{"formula": "homogeneous gas reaction in which RhHCl2 and BH3 swap ligands to yield RhH2Cl and BH2Cl", "xc": "ωB97X-D3(BJ)", "reacting Rh-Cl bond length in reactant 1 [Å]": 2.19, "Mayer bond index for the Rh-Cl bond that reacts in the first reactant": 1.07, "first reactant's Hirshfeld charge on rhodium [e]": 0.44, "length of the boron–hydrogen bond that reacts in the second reactant [Å]": 1.20, "Mayer bond order of the reacting B-H bond in the second reactant": 0.98, "Hirshfeld partial charge on the B atom of the second reactant [e]": 0.18}
{"formula": "the reactant complex of the gas-phase ligand exchange RhCl3 + SiH2Cl2 → RhHCl2 + SiHCl3", "case": "singlet", "xc": "ωB97X-D3(BJ)", "Rh–Cl separation for the bond that undergoes scission in the reaction [Å]": 2.22, "Rh–Cl Mayer BO (bond cleaved in the reaction)": 1.01, "Si–H separation for the bond that undergoes scission in the reaction [Å]": 1.59, "Si–H Mayer BO (bond cleaved in the reaction)": 0.59, "d(Rh–H) for the bond formed by the reaction [Å]": 1.72, "Mayer bond order for the rhodium–hydrogen bond established in the course of the reaction": 0.33}
{"formula": "gas-phase reaction RhCl3 + PH3 → Rh(PH2)Cl2 + HCl", "xc": "ωB97X-D3(BJ)", "remark": "a ground state's spin is unsure", "reacting Rh-Cl bond length in reactant 1 [Å]": 2.16, "Mayer bond index for the Rh-Cl bond that reacts in the first reactant": 1.09, "first reactant's Hirshfeld charge on rhodium [e]": 0.47}